{"compound": "matlockite-type CaHBr", "method": "GW (G0W0@PBE)", "calculated band gap [eV]": 6.19}
{"compound": "alpha-Ti", "space_group": "P6_3/mmc", "system": "under biaxial strain of -2.4% in the (0001) plane, other dimensions fixed", "method": "DFT-r2SCAN", "calculated band gap [eV]": 0.00, "lab value": "unstrained Ti (P63/mmc): band gap = 0 eV (a metal, no gap)"}
{"compound": "VGaCGe", "space_group": "P3m1", "method": "DFT-PBEsol", "calculated band gap [eV]": 0.00}
{"compound": "SiGe5N8", "space_group": "Pm", "method": "rVV10", "calculated band gap [eV]": 2.25}